Calculations on a Sn-on-In substitution (site 1 of 4) in CaY$_{2}$In$_{9}$ [P4/mmm, no. 123] (1 in 18) with DFT (r2SCAN) yield a density of states within about 0.4 eV of the Fermi energy of 0.442 states/eV per atom.
With hybrid DFT (HSE06), we obtain for a Cd-on-Al substitution in NbRuAl$_{2}$ [P4/mmm, no. 123] (12.5% Cd) a density of states within about 0.4 eV of the Fermi energy of 0.324 states/eV per atom.
With r²SCAN-L, we obtain for a Cu-on-Au substitution in Be$_{12}$Au [I4/mmm, no. 139] (1 in 4) a density of states within about 0.4 eV of the Fermi energy of 0.247 states/eV per atom.
Calculations on a neutral Mo vacancy (next to 7 Ta and 1 W) in Ta5WMo6 [Immm] (24-atom cell) with N12 yield a density of states within about 0.4 eV of the Fermi energy of 0.776 states/eV per atom.
Calculations on a N-on-C substitution (next to 6 Ta) in Ta$_{4}$VC$_{5}$ [I4/mmm, no. 139] (1 in 25) with DFT-PBEsol yield a density of states within about 0.4 eV of the Fermi energy of 0.411 states/eV per atom.
Calculations on a neutral missing Nb atom in TaNb$_{4}$Cu$_{4}$Si$_{4}$ [I4/m, no. 87] (26-atom cell) with hybrid DFT (HSE06) yield a density of states within about 0.4 eV of the Fermi energy of 0.302 states/eV per atom.
With DFT (r2SCAN), we obtain for Ti$_{3}$RhCo$_{4}$Ir$_{4}$ [P2/m, no. 10] (remark: doubtful: two programs disagree under PBEsol) a density of states within about 0.4 eV of the Fermi energy of 0.706 states/eV per atom, a spin polarisation near the Fermi level of -34.08 % and a maximum site-projected spin moment of 1.842 μ_B.
With MS-PBEl, we obtain for a neutral missing Mg atom in MgPt$_{4}$PdSb [P4/mmm, no. 123] (28-atom cell) a density of states within about 0.4 eV of the Fermi energy of 0.568 states/eV per atom.
Calculations on YPtSi$_{2}$ [P2$_{1}$/m, no. 11] with hybrid DFT (HSE06) yield a density of states within about 0.4 eV of the Fermi energy of 0.271 states/eV per atom.
Calculations on a P-on-C substitution (site 2 of 2) in Ta$_{4}$AlC$_{3}$ MAX phase (16.7% P) with LAK yield a density of states within about 0.4 eV of the Fermi energy of 0.308 states/eV per atom.
Calculations on Hf2TiVO8 [Pmmm] with DFT-PBEsol yield a density of states within about 0.4 eV of the Fermi energy of 0.233 states/eV per atom, a spin polarisation near the Fermi level of 96.49 % and a maximum site-projected spin moment of 0.882 μ_B.
Calculations on dihafnium sulfide [P6$_{3}$/mmc, no. 194] with hybrid DFT (HSE06) yield a density of states within about 0.4 eV of the Fermi energy of 0.313 states/eV per atom.